DFT results

| compound | space group | expt. | theory | result |
|---|---|---|---|---|
| ScHf2TiN5 | Cm | - | GGA-PBEsol | volume 12.0 Å³ per atom |
| yttrium oxysulfide | Pnma | Y2O2S (hexagonal, P-3m1): density 4.9 g/cm³ | r²SCAN | density 4.91 g/cm³; energy above competing phases 97 meV/atom; cohesive energy 6.79 eV/atom |